With r²SCAN, we obtain for HfNb3PdIn (P1, No. 1) a ΔH_f of -0.21 eV atom⁻¹.
Calculations on Cd2HgBe2S5 (R3m, No. 160) with PBEsol yield a V/N of 20.3 Å³ per atom.
With HSE06, we obtain for BaSrCa2Ge2 (Pmn2_1, No. 31) a ΔH_f of -0.65 eV atom⁻¹.
With r2SCAN0, we obtain for LiInZrSe3 (P21/m) a V/N of 25.4 Å³ per atom.
With vdW-DF3-opt1, we obtain for Te (P3_121, No. 152) (remark: doubtful: it relaxed to a cell whose proportions differ from the given one's by over 8%) a wavenumber of the lowest-lying optical phonon at the Brillouin zone centre (negative if imaginary) of 80.68 1/cm.
With r2SCAN+rVV10, we obtain for SnO (Pmn2_1, No. 31) (+0.75% shear, axes [100] and [010]) a wavenumber of the lowest-lying optical phonon at the Brillouin zone centre (negative if imaginary) of 103.1 1/cm.
Calculations on RbPbSbBr5Cl (P1) with PBEsol yield an average electronic part of the relative permittivity of 3.760 and a zero-frequency electronic refractive index (directional average) of 1.939.
Calculations on Ga7P3Bi2Sb2 (R3m, No. 160) with r²SCAN (remark: without LO-TO splitting) yield a highest phonon wavenumber at q = 0 (without LO–TO splitting) of 354 1/cm.
Calculations on Zn3SnTe4 (I-42m, No. 121) with r²SCAN yield a calculated energy band gap of 0.42 eV.
With HISS, we obtain for RhPt (I4_1/amd, No. 141) a V/N of 14.2 Å³ per atom.
Calculations on Mn2RhB2 (Cmmm, No. 65) (+4.5% shear, axes [010] and [001]) with vdW-DF-cx yield a N(E) within ~0.2 eV of E_F of 0.694 states/eV per atom, a spin polarization ratio near the Fermi energy of -11.23 % and a largest local spin magnetic moment μ_spin of 2.543 μB.
Calculations on Cs2RuBr2Cl4 (I4/mmm, No. 139) with PBEsol (remark: doubtful: the cell and its end members may not have kept one structure) yield a ΔE_mix vs. Fm-3m Cs2RuBr6 and Fm-3m Cs2RuCl6 of 2.174 meV per atom.
With PBEsol, we obtain for Ca3SnF2 (Cmcm) (+1.6% biaxial strain in the (001) plane) (remark: doubtful) an average electronic part of the relative permittivity of 10.86 and a zero-frequency electronic refractive index (directional average) of 3.296.
With r²SCAN, we obtain for BiAlTe3 (P2_1/m, No. 11) an a-axis lattice constant of 8.343 Å, a length of lattice vector b of 4.183 Å, a c of 10.94 Å, a volumetric mass density of 5.387 g cm⁻³, a mean nearest-neighbour distance of 2.768 Å and a conventional unit-cell parameter β of 91.75 degrees.
With evGW0@r2SCAN, we obtain for AgInSTe (I212121) a calculated energy band gap of 1.00 eV.
With r²SCAN, we obtain for Zn5SSe4 (R3m, No. 160) a static k value of 9.3.